Task: estimate the r2SCAN+U result for Ba₃Mn₂O₈ (space group R-3m).
Answer: maximum phonon frequency 894 cm^-1, highest longitudinal-optic mode frequency at the Brillouin zone centre 889 cm^-1, phonon band center 317 cm^-1, Debye characteristic temperature from the first moment of the phonon spectrum 608 K, largest gap in the phonon spectrum 350 cm^-1 and zero-point energy 59.0 meV per atom

Task: estimate the DFT-r2SCAN result for Co₂MnSe₄ (space group C2/m).
Answer: maximum phonon frequency 264 cm^-1, phonon band center 171 cm^-1, Debye characteristic temperature from the first moment of the phonon spectrum 328 K, largest gap in the phonon spectrum 0 cm^-1, zero-point energy 31.8 meV per atom and heat capacity per unit mass at constant volume and 298 K 0.336 J/g·K

Task: estimate the DFT-r2SCAN result for Li2BaMg(PO4)2 (space group P-3).
Answer: maximum phonon frequency 1112 cm^-1, highest longitudinal-optic mode frequency at the Brillouin zone centre 1112 cm^-1, phonon band center 465 cm^-1, Debye characteristic temperature from the first moment of the phonon spectrum 893 K, largest gap in the phonon spectrum 320 cm^-1 and zero-point energy 86.5 meV per atom

Task: estimate the r2SCAN+rVV10 result for InOCl (space group Pmmn).
Answer: maximum phonon frequency 641 cm^-1, phonon band center 259 cm^-1, Debye characteristic temperature from the first moment of the phonon spectrum 496 K, largest gap in the phonon spectrum 0 cm^-1, zero-point energy 48.1 meV per atom and heat capacity per unit mass at constant volume and 298 K 0.385 J/g·K

Task: estimate the DFT-r2SCAN result for LiYF4 (space group I41/a).
Answer: maximum phonon frequency 587 cm^-1, highest longitudinal-optic mode frequency at the Brillouin zone centre 587 cm^-1, phonon band center 292 cm^-1, Debye characteristic temperature from the first moment of the phonon spectrum 560 K, largest gap in the phonon spectrum 10 cm^-1 and zero-point energy 54.3 meV per atom

Q: What does r2SCAN+U give for angelellite (Fe₄O₃(AsO₄)₂)?
A: The maximum phonon frequency is 924 cm^-1, the highest longitudinal-optic mode frequency at the Brillouin zone centre is 920 cm^-1, the phonon band center is 394 cm^-1, the Debye characteristic temperature from the first moment of the phonon spectrum is 756 K, the largest gap in the phonon spectrum is 115 cm^-1 and the zero-point energy is 73.3 meV per atom.

Q: What does DFT-r2SCAN give for rhombohedral BiAlO₃ (space group R3c)?
A: The maximum phonon frequency is 743 cm^-1, the phonon band center is 359 cm^-1, the Debye characteristic temperature from the first moment of the phonon spectrum is 689 K, the largest gap in the phonon spectrum is 33 cm^-1, the zero-point energy is 66.8 meV per atom and the heat capacity per unit mass at constant volume and 298 K is 0.334 J/g·K.

Q: What does r2SCAN+rVV10 give for C₁₂H₁₆N₆Zn (space group Fddd)?
A: The maximum phonon frequency is 3444 cm^-1, the phonon band center is 1154 cm^-1, the Debye characteristic temperature from the first moment of the phonon spectrum is 2214 K, the largest gap in the phonon spectrum is 795 cm^-1, the zero-point energy is 214.6 meV per atom and the heat capacity per unit mass at constant volume and 298 K is 1.11 J/g·K.

Q: What does DFT-r2SCAN give for Cu2WO5 (space group C2/m)?
A: The maximum phonon frequency is 1002 cm^-1, the highest longitudinal-optic mode frequency at the Brillouin zone centre is 1002 cm^-1, the phonon band center is 351 cm^-1, the Debye characteristic temperature from the first moment of the phonon spectrum is 674 K, the largest gap in the phonon spectrum is 208 cm^-1 and the zero-point energy is 65.4 meV per atom.

Q: What does DFT-r2SCAN give for KNO3 phase IV (space group Pnma)?
A: The maximum phonon frequency is 1476 cm^-1, the highest longitudinal-optic mode frequency at the Brillouin zone centre is 1476 cm^-1, the phonon band center is 479 cm^-1, the Debye characteristic temperature from the first moment of the phonon spectrum is 919 K, the largest gap in the phonon spectrum is 518 cm^-1 and the zero-point energy is 89.1 meV per atom.

Q: What does DFT-r2SCAN give for Bi2CuO4 (space group I4cm)?
A: The maximum phonon frequency is 644 cm^-1, the highest longitudinal-optic mode frequency at the Brillouin zone centre is 644 cm^-1, the phonon band center is 296 cm^-1, the Debye characteristic temperature from the first moment of the phonon spectrum is 568 K, the largest gap in the phonon spectrum is 0 cm^-1 and the zero-point energy is 55.1 meV per atom.

Q: What does DFT-r2SCAN give for shandite Ni₃Sn₂S₂?
A: The maximum phonon frequency is 398 cm^-1, the phonon band center is 178 cm^-1, the Debye characteristic temperature from the first moment of the phonon spectrum is 341 K, the largest gap in the phonon spectrum is 83 cm^-1, the zero-point energy is 33.1 meV per atom and the heat capacity per unit mass at constant volume and 298 K is 0.338 J/g·K.

Task: estimate the r2SCAN+rVV10 result for Sr₄CaS₅ (space group I4/mmm).
Answer: maximum phonon frequency 322 cm^-1, highest longitudinal-optic mode frequency at the Brillouin zone centre 322 cm^-1, phonon band center 169 cm^-1, Debye characteristic temperature from the first moment of the phonon spectrum 325 K, largest gap in the phonon spectrum 0 cm^-1 and zero-point energy 31.5 meV per atom

Task: estimate the DFT-r2SCAN result for PdP₃ (space group Im-3).
Answer: maximum phonon frequency 459 cm^-1, phonon band center 262 cm^-1, Debye characteristic temperature from the first moment of the phonon spectrum 503 K, largest gap in the phonon spectrum 31 cm^-1, zero-point energy 48.8 meV per atom and heat capacity per unit mass at constant volume and 298 K 0.432 J/g·K

Q: What does DFT-r2SCAN give for RbAg3Se2 (space group C2/m)?
A: The maximum phonon frequency is 180 cm^-1, the highest longitudinal-optic mode frequency at the Brillouin zone centre is 171 cm^-1, the phonon band center is 88 cm^-1, the Debye characteristic temperature from the first moment of the phonon spectrum is 170 K, the largest gap in the phonon spectrum is 0 cm^-1 and the zero-point energy is 16.4 meV per atom.

Task: estimate the DFT-r2SCAN result for Hf₃Pd₄Bi₂Sb₂ (space group I-42m).
Answer: maximum phonon frequency 199 cm^-1, phonon band center 129 cm^-1, Debye characteristic temperature from the first moment of the phonon spectrum 248 K, largest gap in the phonon spectrum 8 cm^-1, zero-point energy 24.1 meV per atom and heat capacity per unit mass at constant volume and 298 K 0.163 J/g·K

Q: What does DFT-r2SCAN give for Li₁₆Ta₂ON₈ (space group R-3)?
A: The maximum phonon frequency is 848 cm^-1, the phonon band center is 423 cm^-1, the Debye characteristic temperature from the first moment of the phonon spectrum is 812 K, the largest gap in the phonon spectrum is 38 cm^-1, the zero-point energy is 78.7 meV per atom and the heat capacity per unit mass at constant volume and 298 K is 0.791 J/g·K.

Task: estimate the r2SCAN+U result for Mg₂CoF₆ (space group R3).
Answer: maximum phonon frequency 587 cm^-1, highest longitudinal-optic mode frequency at the Brillouin zone centre 587 cm^-1, phonon band center 305 cm^-1, Debye characteristic temperature from the first moment of the phonon spectrum 585 K, largest gap in the phonon spectrum 8 cm^-1 and zero-point energy 56.7 meV per atom

Task: estimate the DFT-r2SCAN result for GdYV₂O₈ (space group I-4m2).
Answer: maximum phonon frequency 962 cm^-1, highest longitudinal-optic mode frequency at the Brillouin zone centre 953 cm^-1, phonon band center 384 cm^-1, Debye characteristic temperature from the first moment of the phonon spectrum 737 K, largest gap in the phonon spectrum 266 cm^-1 and zero-point energy 71.5 meV per atom

Task: estimate the DFT-r2SCAN result for PtSnSe (space group P2₁3).
Answer: maximum phonon frequency 213 cm^-1, phonon band center 149 cm^-1, Debye characteristic temperature from the first moment of the phonon spectrum 285 K, largest gap in the phonon spectrum 8 cm^-1, zero-point energy 27.6 meV per atom and heat capacity per unit mass at constant volume and 298 K 0.182 J/g·K

Q: What does r2SCAN+U give for quadruple perovskite YCu₃Co₄O₁₂?
A: The maximum phonon frequency is 708 cm^-1, the highest longitudinal-optic mode frequency at the Brillouin zone centre is 708 cm^-1, the phonon band center is 424 cm^-1, the Debye characteristic temperature from the first moment of the phonon spectrum is 813 K, the largest gap in the phonon spectrum is 86 cm^-1 and the zero-point energy is 78.9 meV per atom.

Q: What does DFT-r2SCAN give for Zr3NbC4 (space group R-3m)?
A: The maximum phonon frequency is 685 cm^-1, the phonon band center is 373 cm^-1, the Debye characteristic temperature from the first moment of the phonon spectrum is 715 K, the largest gap in the phonon spectrum is 119 cm^-1, the zero-point energy is 69.3 meV per atom and the heat capacity per unit mass at constant volume and 298 K is 0.362 J/g·K.

Task: estimate the r2SCAN+rVV10 result for Sr₂OTe (space group P4/nmm).
Answer: maximum phonon frequency 471 cm^-1, highest longitudinal-optic mode frequency at the Brillouin zone centre 471 cm^-1, phonon band center 167 cm^-1, Debye characteristic temperature from the first moment of the phonon spectrum 320 K, largest gap in the phonon spectrum 63 cm^-1 and zero-point energy 31.0 meV per atom

Q: What does r2SCAN+U give for CoSn(BO₃)₂ (space group R-3)?
A: The maximum phonon frequency is 1383 cm^-1, the highest longitudinal-optic mode frequency at the Brillouin zone centre is 1383 cm^-1, the phonon band center is 541 cm^-1, the Debye characteristic temperature from the first moment of the phonon spectrum is 1037 K, the largest gap in the phonon spectrum is 280 cm^-1 and the zero-point energy is 100.6 meV per atom.

Task: estimate the DFT-r2SCAN result for KH₃PO₃F (space group P2₁/c).
Answer: maximum phonon frequency 2926 cm^-1, highest longitudinal-optic mode frequency at the Brillouin zone centre 2926 cm^-1, phonon band center 751 cm^-1, Debye characteristic temperature from the first moment of the phonon spectrum 1440 K, largest gap in the phonon spectrum 774 cm^-1 and zero-point energy 139.6 meV per atom

Task: estimate the r2SCAN+rVV10 result for Ba2BiFeS5 (space group Pnma).
Answer: maximum phonon frequency 400 cm^-1, highest longitudinal-optic mode frequency at the Brillouin zone centre 400 cm^-1, phonon band center 168 cm^-1, Debye characteristic temperature from the first moment of the phonon spectrum 323 K, largest gap in the phonon spectrum 36 cm^-1 and zero-point energy 31.3 meV per atom

Q: What does r2SCAN+rVV10 give for Cs3InO3 (space group P21/c)?
A: The maximum phonon frequency is 578 cm^-1, the highest longitudinal-optic mode frequency at the Brillouin zone centre is 577 cm^-1, the phonon band center is 183 cm^-1, the Debye characteristic temperature from the first moment of the phonon spectrum is 351 K, the largest gap in the phonon spectrum is 116 cm^-1 and the zero-point energy is 34.0 meV per atom.

Q: What does DFT-r2SCAN give for AgZnF₃ (space group R-3)?
A: The maximum phonon frequency is 446 cm^-1, the highest longitudinal-optic mode frequency at the Brillouin zone centre is 446 cm^-1, the phonon band center is 209 cm^-1, the Debye characteristic temperature from the first moment of the phonon spectrum is 401 K, the largest gap in the phonon spectrum is 8 cm^-1 and the zero-point energy is 38.9 meV per atom.

Task: estimate the DFT-r2SCAN result for B19 VPt.
Answer: maximum phonon frequency 297 cm^-1, phonon band center 176 cm^-1, Debye characteristic temperature from the first moment of the phonon spectrum 338 K, largest gap in the phonon spectrum 0 cm^-1, zero-point energy 32.8 meV per atom and heat capacity per unit mass at constant volume and 298 K 0.190 J/g·K

Q: What does r2SCAN+U give for MgCoO₂ (space group P2₁/m)?
A: The maximum phonon frequency is 660 cm^-1, the highest longitudinal-optic mode frequency at the Brillouin zone centre is 646 cm^-1, the phonon band center is 348 cm^-1, the Debye characteristic temperature from the first moment of the phonon spectrum is 667 K, the largest gap in the phonon spectrum is 0 cm^-1 and the zero-point energy is 64.7 meV per atom.

Task: estimate the DFT-r2SCAN result for Ag₃CuF₈ (space group R-3m) (remark: may be too low, without LO-TO splitting).
Answer: maximum phonon frequency 478 cm^-1

Task: estimate the r2SCAN+rVV10 result for BaSiAs₂ (space group I-42d).
Answer: maximum phonon frequency 408 cm^-1, highest longitudinal-optic mode frequency at the Brillouin zone centre 408 cm^-1, phonon band center 175 cm^-1, Debye characteristic temperature from the first moment of the phonon spectrum 336 K, largest gap in the phonon spectrum 89 cm^-1 and zero-point energy 32.6 meV per atom